Calculated properties

TiPdSn (Pnma, No. 62), spin-paired calculation | r2SCAN meta-GGA | atomic volume: 18.1 Å3/atom
Cs2CuBi (Cmcm, No. 63) | DFT (PBE) | atomic volume: 44.1 Å3/atom